Calculated properties

[r²SCAN] Ti4NbC3N2 (space group R-3m): absorptive part ε_2 of the interband dielectric function averaged from 800 to 2500 nm = 23
[r²SCAN] Y6InP2Se3 (space group C2/m): absorptive part ε_2 of the interband dielectric function averaged from 800 to 2500 nm = 15